[r2SCAN on r2SCAN+rVV10 geometries] α-cristobalite SiO2(101) with 4.9 Q³ silanols/nm², F atom (bonded to Al; accepting 2 H bonds from O) of intact adsorbed AlMe2F, areal coverage of 0.61 per square nanometer: F Bader charge (ground state) = -0.87 e, Bader charge of F with the core hole (hole charge included) = -0.04 e, increase in the adsorbate's Bader electron population with the core hole (an overestimate of the charge transfer) = 0.10
[transition-state theory on r2SCAN+rVV10] amorphous HfO2 with 6.7 OH per nm², reaction O-H* + Hf(MeCp)2Me(OMe) → O-Hf(MeCp)2Me* + MeOH (Hf(MeCp)2Me(OMe) = methoxo(methyl)bis(methylcyclopentadienyl)hafnium), 1.19 nm² cell, gas at 10 Pa (remark: this method missed its lab check on sticking probabilities; a lower path may exist; one patch of a glass that a learned potential made): Arrhenius Ea of the reaction from the adsorbed state at 250 °C = 0.87 eV, base-10 logarithm of the Arrhenius A factor for reaction from the adsorbed precursor state in s⁻¹ at 250 °C = 11.4, lg(k/s⁻¹) for the reaction starting from the adsorbed state, 250 °C = 3.0, lg(k_rev/s⁻¹), T = 250 °C = 10.6, lg of the reactive collision probability at the surface at 250 °C = -2.6
[HSE06 + Boltzmann transport with a constant mean free path] YCuPb in P63mc, r2SCAN structure (remark: not checked against measurements): [ρ(B) − ρ(0)]/ρ(0) (orbital, B ⊥ J, mean of three axes, Bλ = 100 T nm) = 1.2 %, [ρ(B) − ρ(0)]/ρ(0) (orbital, B ⊥ J, mean of three axes, Bλ = 1000 T nm) = 82 %, longitudinal orbital magnetoresistance Δρ/ρ at Bℓ = 100 T nm, averaged over three axes = 0.21 %, longitudinal orbital magnetoresistance Δρ/ρ at Bℓ = 1000 T nm, averaged over three axes = 6.8 %
[r2SCAN+rVV10] atomic O adsorbed on fluorinated α-Al2O3(0001), with 15.3 bridging F per nm², surface concentration 0.73E14 cm-2 (remark: at best metastable, as a reacted form is lower in r2SCAN+rVV10): E_def(surface) = 0.00 eV, interaction energy of the strained adsorbate and surface in the distortion/interaction analysis = -0.10 eV, non-local van der Waals contribution to the adsorption energy = -0.05 eV, adsorption ΔZPE = 0.01 eV
[PBE0-D3(BJ)//ωB97X-D3(BJ)] gas-phase dissociation PH2Et → PH2 + C2H5 (remark: not checked against measurements): D_0 = 2.85 eV
[r2SCAN on PBEsol geometries] Ru in P63/mmc, Mo on Ru's site at the basal ⟨a⟩ edge dislocation, Burgers vector 1/3⟨11-20⟩, line along ⟨1-100⟩, glide plane (0001), one defect per 9.3 Å of line (remark: this method missed its lab check in other metals): binding energy to the dislocation (positive = attractive) = 0.44 eV
[PBEsol ΔSCF on r2SCAN+rVV10 geometries] Cl-covered Si(100)-p(2×1) with all dimers doubly occupied (one Cl per dimer Si), surface Cl atom (bonded to Ga of the adsorbate; 3.0 Å above the adsorbate-free surface's top heavy atom) beside reacted GaEt3 (split into C4H10ClGa (with Cl from the slab, with no bond to the surface) and C2H5 (on Si)), areal coverage of 0.85 per square nanometer (remark: its lab check passed, but had no case like this; other products may be lower): chlorine 2p3/2 ionisation energy referred to the adsorbate-free surface's vacuum level after calibration against a single measured line = 203.53 eV
[rev-vdW-DF2//r2SCAN+rVV10] Si0.5Ge0.5(100)-(2×1) surface, each dimer atom capped by one F, etch step (*Ge)(*GeF)(*Si)SiF + F2(g) → (*Ge)(*Si)SiF2 + *GeF2 (F2 breaking the Si-Ge dimer bond), initial Si site coordination: 1 F at 1.59 Å + 1 Si at 2.36 Å + 2 Ge at 2.39/2.47 Å, A_cell = 1.22 nm² (remark: not checked against measurements; one random arrangement of the alloy): reaction energy with the separated reactants as the zero of energy = -7.29 eV
[r2SCAN+rVV10] tetragonal P42/nmc phase of HfO2 with Gd (6.25% of cation sites) and Ce (3.12% of cation sites), charge-balanced by vacancies on 1.56% of the O sublattice, stress-free, Hf29Gd2CeO63 SQS supercell, one configuration: cell volume per cation = 33.58 Å3
[r²SCAN] Y2MgCu2 intermetallic in P4/mbm, DFT-r2SCAN optimised crystal structure: ballistic conductance per unit area across the (001) plane = 0.597 ×10¹⁵ S/m², ballistic conductance per unit area across the (100) plane = 0.613 ×10¹⁵ S/m², ballistic conductance per unit area across the (110) plane = 0.602 ×10¹⁵ S/m², ballistic conductance per unit area across the (101) plane = 0.649 ×10¹⁵ S/m², ballistic conductance per unit area across the (111) plane = 0.656 ×10¹⁵ S/m²
[r²SCAN] polar o-HfO2 with 3.12% of the cations replaced by Sr and 1.56% of the O sites left vacant as compensation, biaxially strained (+1%) (111) film, single Hf31SrO63 SQS, coherent polarization reversal through the tetragonal structure (remark: not checked against measurements; the tetragonal structure is distorted): energy barrier for polarization reversal = 62.1 meV per formula unit, energy of the polarization-reversed state with respect to the starting state, for a fixed dopant arrangement = 23.5 meV per formula unit, half the switched polarization along c = 45.2 μC/cm2
[r2SCAN-D4//PBE0-D3(BJ)] gas-phase reaction RhF3 → RhF2 + F (remark: not checked against measurements; the program warned about an electronic state): 298 K enthalpy of reaction = 299.4 kJ mol⁻¹
[PBEsol ΔSCF on r2SCAN+rVV10 geometries] am-InGaZnO4 with a surface OH concentration of 6.9 per nm², surface Ga atom (bonded to 3 O, and to F of the adsorbate; 1.5 Å below the adsorbate-free surface's top heavy atom) beside reacted NF3 (split into FNO (with O from the slab, with no bond to the surface), F (on Ga and Zn) and F (on Ga)), areal coverage of 0.86 per square nanometer (remark: its lab check passed, but had no case like this; one small patch, and a learned potential made the glass; the surface is metastable, as it has a lower form; its calibration, in a metal, may not carry over; other products may be lower): gallium 2p3/2 ionisation energy referred to the adsorbate-free surface's vacuum level after calibration against a single measured line = 1122.23 eV
[LDA on r2SCAN+rVV10 geometries] unsupported (001) nanosheet comprising 6 cationic layers of antipolar Pbca-ZrO2, indexing cell 10.1 × 5.3 × 5.1 Å, biaxial strain: -3%, adsorbates: none (remark: not checked against measurements): surface energy σ (mean of both faces, relative to the equally strained crystal) = 1.95 J/m2, E − E_bulk(monoclinic P21/c, unstrained) = 569.2 meV per cation, bulk energy change from the unstrained monoclinic (P21/c) phase to the parent crystal at the slab's strain = 63.8 meV per cation, abs(E_vac(top face) − E_vac(bottom face)) = 0.00 eV
[optB88-vdW//rev-vdW-DF2] the reaction CH3NH2* → CH3* + NH2* on Si-terminated tetragonal WSi2(112) (remark: not checked against measurements): energy of reaction with all species adsorbed separately = -1.33 eV
[HSE06-D3//r2SCAN+rVV10] Ru(EtCp)2 adsorbed on bare InP(110), molecular adsorbate, areal density 0.68 nm⁻² (remark: the same calculation in r2SCAN+rVV10 missed its lab check): adsorption energy (negative if bound) = -1.19 eV